Relaxed structures from a DFT study of CHC adsorbed on Al/Cu-terminated η2-CuAl(001) (axes b < c < a)

They can include metastable forms and reference structures, such as a clean host or a free molecule. Learned potentials proposed many of the starting structures, and made any amorphous part.

A slab (Al60C2Cu55H), relaxed in rev-vdW-DF2 with the first 80 atoms held:
118
Lattice="11.861 0 0 -5.7262 10.3872 0 0 0 27.5" pbc="T T F"
Al 3.222 1.439 6
Cu 5.719 1.651 6.026
Al -0.295 3.516 6
Cu 2.202 3.728 6.026
Al 8.048 5.594 6
Cu -1.315 5.806 6.026
Al 4.531 7.671 6
Cu 7.028 7.883 6.026
Al 1.013 9.749 6
Cu 3.511 9.961 6.026
Al 8.217 1.863 6.053
Al 4.699 3.94 6.053
Al 1.182 6.018 6.053
Al -2.335 8.095 6.053
Al 6.008 10.173 6.053
Cu 1.074 1.818 7.314
Cu 9.417 3.895 7.314
Cu 5.9 5.973 7.314
Cu 2.382 8.05 7.314
Cu -1.135 10.128 7.314
Cu 10.333 1.429 7.399
Cu 6.815 3.507 7.399
Cu 3.298 5.584 7.399
Cu -0.219 7.662 7.399
Cu -3.737 9.739 7.399
Al 5.745 1.694 8.638
Al 2.228 3.772 8.638
Al -1.29 5.849 8.638
Al 7.054 7.926 8.638
Al 3.536 10.004 8.638
Al 2.954 0.985 8.86
Al -0.563 3.063 8.86
Al 7.78 5.14 8.86
Al 4.263 7.217 8.86
Al 0.745 9.295 8.86
Al 0.163 0.276 9.083
Al 8.507 2.353 9.083
Al 4.989 4.431 9.083
Al 1.472 6.508 9.083
Al -2.046 8.586 9.083
Cu 7.436 0.541 10.321
Cu 3.919 2.618 10.321
Cu 0.401 4.696 10.321
Cu -3.116 6.773 10.321
Cu 5.227 8.851 10.321
Cu 4.834 0.152 10.406
Cu 1.317 2.229 10.406
Cu -2.201 4.307 10.406
Cu 6.143 6.384 10.406
Cu 2.625 8.462 10.406
Al 9.552 0.107 11.668
Cu 0.189 0.319 11.694
Al 2.686 0.531 11.72
Al 6.035 2.185 11.668
Cu 8.532 2.397 11.694
Al -0.832 2.608 11.72
Al 2.517 4.262 11.668
Cu 5.015 4.474 11.694
Al 7.512 4.686 11.72
Al -1 6.34 11.668
Cu 1.497 6.551 11.694
Al 3.995 6.763 11.72
Al -4.518 8.417 11.668
Cu -2.02 8.629 11.694
Al 0.477 8.841 11.72
Cu 7.404 0.486 12.982
Cu 3.886 2.564 12.982
Cu 0.369 4.641 12.982
Cu -3.148 6.718 12.982
Cu 5.195 8.796 12.982
Cu 4.802 0.097 13.067
Cu 1.284 2.175 13.067
Cu -2.233 4.252 13.067
Cu 6.111 6.33 13.067
Cu 2.593 8.407 13.067
Al 0.214 0.362 14.305
Al 8.557 2.44 14.305
Al 5.04 4.517 14.305
Al 1.523 6.595 14.305
Al -1.995 8.672 14.305
Al 5.791 1.773 14.519
Al 2.265 3.844 14.543
Al -1.243 5.924 14.514
Al 7.079 7.947 14.582
Al 3.548 10.017 14.607
Al 2.997 1.052 14.746
Al 7.848 5.161 14.748
Al 0.724 9.361 14.737
Al -0.535 3.115 14.752
Al 4.285 7.253 14.75
Cu 10.238 1.299 16.044
Cu -3.784 9.618 15.991
Cu 6.726 3.381 16.065
Cu 3.211 5.46 16.096
Cu -0.318 7.528 16.063
Cu 5.5 9.278 16.113
Cu 7.68 1.002 16.193
Cu 4.17 3.067 16.189
Cu 0.655 5.138 16.188
Cu -2.855 7.218 16.189
Al 0.552 0.932 17.147
Al 8.92 3.054 17.143
Al 5.44 5.187 17.121
Al 1.877 7.286 17.101
Al -1.649 9.302 17.144
Cu 0.803 9.471 17.24
Cu 3.019 1.14 17.26
Al 5.5 1.315 17.307
Cu -0.476 3.197 17.261
Al 1.986 3.379 17.31
Cu 7.878 5.287 17.273
Al -1.524 5.454 17.299
Cu 4.306 7.379 17.278
Al 3.244 9.798 17.549
Al 7.023 7.565 17.563
C 5.609 8.706 18.176
C 4.481 9.02 18.884
H 4.352 8.756 19.945

A slab (Al60C2Cu55H), relaxed in rev-vdW-DF2 with the first 80 atoms held:
118
Lattice="11.861 0 0 -5.7262 10.3872 0 0 0 27.5" pbc="T T F"
Al 3.222 1.439 6
Cu 5.719 1.651 6.026
Al -0.295 3.516 6
Cu 2.202 3.728 6.026
Al 8.048 5.594 6
Cu -1.315 5.806 6.026
Al 4.531 7.671 6
Cu 7.028 7.883 6.026
Al 1.013 9.749 6
Cu 3.511 9.961 6.026
Al 8.217 1.863 6.053
Al 4.699 3.94 6.053
Al 1.182 6.018 6.053
Al -2.335 8.095 6.053
Al 6.008 10.173 6.053
Cu 1.074 1.818 7.314
Cu 9.417 3.895 7.314
Cu 5.9 5.973 7.314
Cu 2.382 8.05 7.314
Cu -1.135 10.128 7.314
Cu 10.333 1.429 7.399
Cu 6.815 3.507 7.399
Cu 3.298 5.584 7.399
Cu -0.219 7.662 7.399
Cu -3.737 9.739 7.399
Al 5.745 1.694 8.638
Al 2.228 3.772 8.638
Al -1.29 5.849 8.638
Al 7.054 7.926 8.638
Al 3.536 10.004 8.638
Al 2.954 0.985 8.86
Al -0.563 3.063 8.86
Al 7.78 5.14 8.86
Al 4.263 7.217 8.86
Al 0.745 9.295 8.86
Al 0.163 0.276 9.083
Al 8.507 2.353 9.083
Al 4.989 4.431 9.083
Al 1.472 6.508 9.083
Al -2.046 8.586 9.083
Cu 7.436 0.541 10.321
Cu 3.919 2.618 10.321
Cu 0.401 4.696 10.321
Cu -3.116 6.773 10.321
Cu 5.227 8.851 10.321
Cu 4.834 0.152 10.406
Cu 1.317 2.229 10.406
Cu -2.201 4.307 10.406
Cu 6.143 6.384 10.406
Cu 2.625 8.462 10.406
Al 9.552 0.107 11.668
Cu 0.189 0.319 11.694
Al 2.686 0.531 11.72
Al 6.035 2.185 11.668
Cu 8.532 2.397 11.694
Al -0.832 2.608 11.72
Al 2.517 4.262 11.668
Cu 5.015 4.474 11.694
Al 7.512 4.686 11.72
Al -1 6.34 11.668
Cu 1.497 6.551 11.694
Al 3.995 6.763 11.72
Al -4.518 8.417 11.668
Cu -2.02 8.629 11.694
Al 0.477 8.841 11.72
Cu 7.404 0.486 12.982
Cu 3.886 2.564 12.982
Cu 0.369 4.641 12.982
Cu -3.148 6.718 12.982
Cu 5.195 8.796 12.982
Cu 4.802 0.097 13.067
Cu 1.284 2.175 13.067
Cu -2.233 4.252 13.067
Cu 6.111 6.33 13.067
Cu 2.593 8.407 13.067
Al 0.214 0.362 14.305
Al 8.557 2.44 14.305
Al 5.04 4.517 14.305
Al 1.523 6.595 14.305
Al -1.995 8.672 14.305
Al 5.809 1.764 14.515
Al -1.245 5.917 14.528
Al 7.093 7.99 14.531
Al 3.58 10.074 14.536
Al 2.221 3.817 14.574
Al 2.995 0.993 14.714
Al 4.295 7.275 14.722
Al -0.565 3.13 14.759
Al 7.802 5.182 14.768
Al 0.774 9.342 14.757
Cu 4.141 3.015 16.028
Cu 3.25 5.458 15.984
Cu 10.271 1.3 16.087
Cu 6.678 3.384 16.12
Cu -0.309 7.518 16.073
Cu -3.825 9.598 16.065
Cu 7.699 0.984 16.18
Cu 0.698 5.129 16.222
Cu -2.884 7.19 16.191
Cu 5.495 9.298 16.177
Al 0.63 1.036 17.137
Al 8.93 3.07 17.114
Al 1.902 7.204 17.112
Al -1.631 9.299 17.116
Cu 3.051 1.138 17.201
Cu 4.347 7.368 17.205
Al 5.501 1.327 17.28
Cu -0.421 3.236 17.281
Cu 7.813 5.264 17.293
Al -1.526 5.453 17.3
Al 6.767 7.472 17.274
Cu 0.834 9.45 17.253
Al 3.31 9.611 17.298
Al 5.231 4.994 17.476
Al 2.137 3.498 17.552
C 3.435 4.151 18.921
C 4.479 4.536 19.501
H 5.108 4.748 20.351

A slab (Al60C2Cu55H), relaxed in rev-vdW-DF2 with the first 80 atoms held:
118
Lattice="11.861 0 0 -5.7262 10.3872 0 0 0 27.5" pbc="T T F"
Al 3.222 1.439 6
Cu 5.719 1.651 6.026
Al -0.295 3.516 6
Cu 2.202 3.728 6.026
Al 8.048 5.594 6
Cu -1.315 5.806 6.026
Al 4.531 7.671 6
Cu 7.028 7.883 6.026
Al 1.013 9.749 6
Cu 3.511 9.961 6.026
Al 8.217 1.863 6.053
Al 4.699 3.94 6.053
Al 1.182 6.018 6.053
Al -2.335 8.095 6.053
Al 6.008 10.173 6.053
Cu 1.074 1.818 7.314
Cu 9.417 3.895 7.314
Cu 5.9 5.973 7.314
Cu 2.382 8.05 7.314
Cu -1.135 10.128 7.314
Cu 10.333 1.429 7.399
Cu 6.815 3.507 7.399
Cu 3.298 5.584 7.399
Cu -0.219 7.662 7.399
Cu -3.737 9.739 7.399
Al 5.745 1.694 8.638
Al 2.228 3.772 8.638
Al -1.29 5.849 8.638
Al 7.054 7.926 8.638
Al 3.536 10.004 8.638
Al 2.954 0.985 8.86
Al -0.563 3.063 8.86
Al 7.78 5.14 8.86
Al 4.263 7.217 8.86
Al 0.745 9.295 8.86
Al 0.163 0.276 9.083
Al 8.507 2.353 9.083
Al 4.989 4.431 9.083
Al 1.472 6.508 9.083
Al -2.046 8.586 9.083
Cu 7.436 0.541 10.321
Cu 3.919 2.618 10.321
Cu 0.401 4.696 10.321
Cu -3.116 6.773 10.321
Cu 5.227 8.851 10.321
Cu 4.834 0.152 10.406
Cu 1.317 2.229 10.406
Cu -2.201 4.307 10.406
Cu 6.143 6.384 10.406
Cu 2.625 8.462 10.406
Al 9.552 0.107 11.668
Cu 0.189 0.319 11.694
Al 2.686 0.531 11.72
Al 6.035 2.185 11.668
Cu 8.532 2.397 11.694
Al -0.832 2.608 11.72
Al 2.517 4.262 11.668
Cu 5.015 4.474 11.694
Al 7.512 4.686 11.72
Al -1 6.34 11.668
Cu 1.497 6.551 11.694
Al 3.995 6.763 11.72
Al -4.518 8.417 11.668
Cu -2.02 8.629 11.694
Al 0.477 8.841 11.72
Cu 7.404 0.486 12.982
Cu 3.886 2.564 12.982
Cu 0.369 4.641 12.982
Cu -3.148 6.718 12.982
Cu 5.195 8.796 12.982
Cu 4.802 0.097 13.067
Cu 1.284 2.175 13.067
Cu -2.233 4.252 13.067
Cu 6.111 6.33 13.067
Cu 2.593 8.407 13.067
Al 0.214 0.362 14.305
Al 8.557 2.44 14.305
Al 5.04 4.517 14.305
Al 1.523 6.595 14.305
Al -1.995 8.672 14.305
Al 5.774 1.762 14.53
Al 2.27 3.833 14.526
Al -1.245 5.918 14.527
Al 7.131 7.981 14.501
Al 3.529 10.02 14.581
Al -0.53 3.127 14.715
Al 7.805 5.182 14.749
Al 4.298 7.209 14.716
Al 2.968 1.027 14.77
Al 0.734 9.349 14.757
Cu 10.262 1.311 15.925
Cu 5.461 9.196 15.957
Cu 7.695 0.95 16.117
Cu 6.734 3.348 16.084
Cu 3.203 5.429 16.081
Cu -0.273 7.509 16.091
Cu -3.854 9.586 16.11
Cu 4.15 3.021 16.2
Cu 0.646 5.088 16.173
Cu -2.845 7.194 16.174
Al 5.399 5.136 17.117
Al 1.919 7.223 17.149
Al -1.595 9.287 17.113
Cu -0.499 3.137 17.235
Cu 4.357 7.385 17.224
Cu 2.974 1.077 17.299
Al 5.52 1.276 17.302
Al 1.916 3.252 17.252
Cu 7.862 5.283 17.26
Al -1.549 5.384 17.265
Al 6.819 7.55 17.276
Cu 0.95 9.458 17.279
Al 8.732 2.995 17.492
Al 0.382 0.647 17.563
Al 3.556 9.785 17.559
C 10.086 1.719 18.015
C 10.585 0.6 18.747
H 10.426 0.54 19.835

A slab (Al60C2Cu55H), relaxed in rev-vdW-DF2 with the first 80 atoms held:
118
Lattice="11.861 0 0 -5.7262 10.3872 0 0 0 27.5" pbc="T T F"
Al 3.222 1.439 6
Cu 5.719 1.651 6.026
Al -0.295 3.516 6
Cu 2.202 3.728 6.026
Al 8.048 5.594 6
Cu -1.315 5.806 6.026
Al 4.531 7.671 6
Cu 7.028 7.883 6.026
Al 1.013 9.749 6
Cu 3.511 9.961 6.026
Al 8.217 1.863 6.053
Al 4.699 3.94 6.053
Al 1.182 6.018 6.053
Al -2.335 8.095 6.053
Al 6.008 10.173 6.053
Cu 1.074 1.818 7.314
Cu 9.417 3.895 7.314
Cu 5.9 5.973 7.314
Cu 2.382 8.05 7.314
Cu -1.135 10.128 7.314
Cu 10.333 1.429 7.399
Cu 6.815 3.507 7.399
Cu 3.298 5.584 7.399
Cu -0.219 7.662 7.399
Cu -3.737 9.739 7.399
Al 5.745 1.694 8.638
Al 2.228 3.772 8.638
Al -1.29 5.849 8.638
Al 7.054 7.926 8.638
Al 3.536 10.004 8.638
Al 2.954 0.985 8.86
Al -0.563 3.063 8.86
Al 7.78 5.14 8.86
Al 4.263 7.217 8.86
Al 0.745 9.295 8.86
Al 0.163 0.276 9.083
Al 8.507 2.353 9.083
Al 4.989 4.431 9.083
Al 1.472 6.508 9.083
Al -2.046 8.586 9.083
Cu 7.436 0.541 10.321
Cu 3.919 2.618 10.321
Cu 0.401 4.696 10.321
Cu -3.116 6.773 10.321
Cu 5.227 8.851 10.321
Cu 4.834 0.152 10.406
Cu 1.317 2.229 10.406
Cu -2.201 4.307 10.406
Cu 6.143 6.384 10.406
Cu 2.625 8.462 10.406
Al 9.552 0.107 11.668
Cu 0.189 0.319 11.694
Al 2.686 0.531 11.72
Al 6.035 2.185 11.668
Cu 8.532 2.397 11.694
Al -0.832 2.608 11.72
Al 2.517 4.262 11.668
Cu 5.015 4.474 11.694
Al 7.512 4.686 11.72
Al -1 6.34 11.668
Cu 1.497 6.551 11.694
Al 3.995 6.763 11.72
Al -4.518 8.417 11.668
Cu -2.02 8.629 11.694
Al 0.477 8.841 11.72
Cu 7.404 0.486 12.982
Cu 3.886 2.564 12.982
Cu 0.369 4.641 12.982
Cu -3.148 6.718 12.982
Cu 5.195 8.796 12.982
Cu 4.802 0.097 13.067
Cu 1.284 2.175 13.067
Cu -2.233 4.252 13.067
Cu 6.111 6.33 13.067
Cu 2.593 8.407 13.067
Al 0.214 0.362 14.305
Al 8.557 2.44 14.305
Al 5.04 4.517 14.305
Al 1.523 6.595 14.305
Al -1.995 8.672 14.305
Al 5.788 1.762 14.532
Al 2.269 3.841 14.533
Al -1.249 5.919 14.533
Al 7.092 7.997 14.532
Al 3.551 10.028 14.595
Al -0.529 3.121 14.746
Al 4.315 7.237 14.731
Al 0.737 9.35 14.731
Al 2.981 1.039 14.758
Al 7.814 5.189 14.758
Cu 10.261 1.307 16.024
Cu 6.739 3.372 16.074
Cu 3.212 5.454 16.072
Cu -0.292 7.524 16.072
Cu -3.818 9.607 16.074
Cu 7.718 0.967 16.164
Cu 4.183 3.058 16.181
Cu 0.67 5.151 16.192
Cu -2.859 7.217 16.181
Cu 5.464 9.303 16.164
Al 0.567 0.98 17.145
Al 8.928 3.047 17.145
Al 5.413 5.164 17.111
Al 1.935 7.292 17.122
Al -1.609 9.311 17.111
Cu -0.469 3.222 17.249
Cu 4.361 7.396 17.218
Cu 0.854 9.467 17.218
Cu 3.05 1.143 17.264
Al 5.546 1.315 17.312
Al 1.999 3.382 17.302
Cu 7.872 5.3 17.264
Al -1.52 5.46 17.302
Al 6.818 7.569 17.312
Al 3.379 9.738 17.614
C 9.514 0.041 19.375
C 9.778 0.487 20.483
H 10.01 0.877 21.454

A slab (Al60C2Cu55H), relaxed in rev-vdW-DF2 with the first 80 atoms held:
118
Lattice="11.861 0 0 -5.7262 10.3872 0 0 0 27.5" pbc="T T F"
Al 3.222 1.439 6
Cu 5.719 1.651 6.026
Al -0.295 3.516 6
Cu 2.202 3.728 6.026
Al 8.048 5.594 6
Cu -1.315 5.806 6.026
Al 4.531 7.671 6
Cu 7.028 7.883 6.026
Al 1.013 9.749 6
Cu 3.511 9.961 6.026
Al 8.217 1.863 6.053
Al 4.699 3.94 6.053
Al 1.182 6.018 6.053
Al -2.335 8.095 6.053
Al 6.008 10.173 6.053
Cu 1.074 1.818 7.314
Cu 9.417 3.895 7.314
Cu 5.9 5.973 7.314
Cu 2.382 8.05 7.314
Cu -1.135 10.128 7.314
Cu 10.333 1.429 7.399
Cu 6.815 3.507 7.399
Cu 3.298 5.584 7.399
Cu -0.219 7.662 7.399
Cu -3.737 9.739 7.399
Al 5.745 1.694 8.638
Al 2.228 3.772 8.638
Al -1.29 5.849 8.638
Al 7.054 7.926 8.638
Al 3.536 10.004 8.638
Al 2.954 0.985 8.86
Al -0.563 3.063 8.86
Al 7.78 5.14 8.86
Al 4.263 7.217 8.86
Al 0.745 9.295 8.86
Al 0.163 0.276 9.083
Al 8.507 2.353 9.083
Al 4.989 4.431 9.083
Al 1.472 6.508 9.083
Al -2.046 8.586 9.083
Cu 7.436 0.541 10.321
Cu 3.919 2.618 10.321
Cu 0.401 4.696 10.321
Cu -3.116 6.773 10.321
Cu 5.227 8.851 10.321
Cu 4.834 0.152 10.406
Cu 1.317 2.229 10.406
Cu -2.201 4.307 10.406
Cu 6.143 6.384 10.406
Cu 2.625 8.462 10.406
Al 9.552 0.107 11.668
Cu 0.189 0.319 11.694
Al 2.686 0.531 11.72
Al 6.035 2.185 11.668
Cu 8.532 2.397 11.694
Al -0.832 2.608 11.72
Al 2.517 4.262 11.668
Cu 5.015 4.474 11.694
Al 7.512 4.686 11.72
Al -1 6.34 11.668
Cu 1.497 6.551 11.694
Al 3.995 6.763 11.72
Al -4.518 8.417 11.668
Cu -2.02 8.629 11.694
Al 0.477 8.841 11.72
Cu 7.404 0.486 12.982
Cu 3.886 2.564 12.982
Cu 0.369 4.641 12.982
Cu -3.148 6.718 12.982
Cu 5.195 8.796 12.982
Cu 4.802 0.097 13.067
Cu 1.284 2.175 13.067
Cu -2.233 4.252 13.067
Cu 6.111 6.33 13.067
Cu 2.593 8.407 13.067
Al 0.214 0.362 14.305
Al 8.557 2.44 14.305
Al 5.04 4.517 14.305
Al 1.523 6.595 14.305
Al -1.995 8.672 14.305
Al 5.797 1.74 14.515
Al 2.247 3.852 14.52
Al -1.239 5.917 14.53
Al 3.563 10.097 14.514
Al 7.057 7.927 14.607
Al 2.98 1.035 14.735
Al 7.832 5.159 14.745
Al -0.531 3.103 14.754
Al 4.286 7.269 14.787
Al 0.774 9.338 14.753
Cu 6.693 3.368 16.035
Cu -3.812 9.639 16.035
Cu 10.221 1.305 16.091
Cu 4.11 2.966 16.065
Cu 3.236 5.429 16.062
Cu -0.29 7.523 16.084
Cu 5.483 9.274 16.094
Cu 7.694 0.976 16.201
Cu 0.64 5.147 16.199
Cu -2.861 7.227 16.156
Al 0.551 1.01 17.126
Al 8.847 3.148 17.109
Al 1.947 7.193 17.145
Al -1.618 9.294 17.145
Cu 7.622 5.444 17.222
Cu 3.021 1.129 17.272
Al 5.519 1.318 17.318
Cu -0.54 3.255 17.261
Al 1.974 3.398 17.313
Al -1.622 5.488 17.306
Cu 4.494 7.287 17.306
Cu 0.871 9.429 17.266
Al 3.358 9.57 17.295
Al 5.121 4.621 17.505
Al 7.117 7.955 17.578
C 5.997 6.086 18.361
C 5.985 7.298 19.008
H 5.425 7.566 19.912
